- electron-induced heterolytic cleavage SnFBr → SnF⁺ + Br⁻ in the gas phase: r2SCAN-D4//ωB97X-D3(BJ) (remark: not checked against measurements) thermochemical threshold energy at 0 K 7.58 eV
- α-cristobalite SiO2(101) surface with 4.9 single silanol groups per nm², O atom (in C13H17HfO4; bonded to C and O; one of 2 alike) of the adsorbed product of the step O-Hf(MeCp)2(OMe)* + O3 → O-Hf(MeCp)(OMe)(MeCpO3)* (earlier: Hf(MeCp)2Me(OMe) binds at O-H and loses Me as CH4), at a coverage of 0.61/nm²: HSE06 ΔSCF on r2SCAN+rVV10 geometries (remark: its lab check passed, but had no case like this; the product may have lower forms; less sure, as electrons probably drifted into a level that the hole pulls down) core-level O 1s binding energy (from the vacuum level of the adsorbate-free surface, calibrated to one measured line) 539.14 eV, core-level O 1s binding-energy shift (relative to the substrate's own line) 1.19 eV
- silicon (Si), point defect Pt_Si, spin-polarized, total moment 0 μB at charge state 0 and 1 μB at charge state -1: DD-r2SCAN (remark: the spin is unsure) transition level above valence band (0/-1) 0.86 eV, transition level below conduction band (0/-1) 0.29 eV [lab value: Si (Fd-3m): defect level above the valence band 0.89 eV (for Pt, acceptor (0/-)), defect level below the conduction band 0.23 eV (for Pt, acceptor, substitutional)]
- the gas-phase dissociation CF3OCF=CF2⁺ → CF3OCFCF⁺ + F, parent molecule: perfluoro(methyl vinyl ether): ωB97M-V//ωB97X-D3(BJ) (remark: not checked against measurements; a ground state's spin is unsure) dissociation energy at 0 K 5.54 eV
- gas-phase reaction cyclo[C(CH2)CHCHCHCH] → cyclo[C(CH2)CHCCHCH] + H: a collision-limit estimate on ωB97M-V//PBE0-D3(BJ) with Lindemann falloff (remark: not checked against measurements) log10 of an upper bound on the rate constant in s⁻¹ (300 °C, in 100 Pa of N2) -27.3
- aqueous oxidation of the Si-Si bond of SiH3-SiH3 (a cluster model of silicon) by H2O2 with H3O⁺, +3 explicit H2O, [preassociated etchant] = 1 M, one-step oxidation: ωB97M-V/SMD//B3LYP-D4 (remark: this method missed its lab check) Gibbs energy of the reactant complex relative to the separated reactants (25 °C) 26.7 kJ/mol, Gibbs energy of the transition state relative to the separated reactants (2 Si-O bonds form, Si-Si breaks, O-O breaks and 3 H transfers, 25 °C) 134.5 kJ/mol, Gibbs energy of the product complex relative to the separated reactants (25 °C) -488.6 kJ/mol
- amorphous In-Ga-Zn oxide (In:Ga:Zn = 4:1:1), O atom (neighbours In at 2.10 Å (which has 5 O), In at 2.19 Å (6 O), In at 2.27 Å (6 O), In at 2.33 Å (6 O)), defect-free, quenched sample 2, 1 eV broadening, energy scale calibrated to ZnO's measured peak: r2SCAN with half a core hole (remark: such values missed their lab check; a learned potential made the glass) onset of the O K-edge absorption (where the cross-section reaches 0.25 Mb) 531.26 eV, centroid of the O K-edge absorption (over 528 to 548 eV) 538.24 eV, peak energy of the O K-edge absorption (1st of 2 peaks) 533.3 eV, peak energy of the O K-edge absorption (2nd of 2 peaks) 540.1 eV
- TiRuSi (Ima2), r2SCAN structure, axes c < a < b: r²SCAN ballistic conductance per area (across the (001) plane) 0.148 ×10¹⁵ S/m², ballistic conductance per area (across the (100) plane) 0.310 ×10¹⁵ S/m², ballistic conductance per area (across the (010) plane) 0.120 ×10¹⁵ S/m², ballistic conductance per area (across the (110) plane) 0.283 ×10¹⁵ S/m², ballistic conductance per area (across the (101) plane) 0.242 ×10¹⁵ S/m², ballistic conductance per area (across the (011) plane) 0.153 ×10¹⁵ S/m²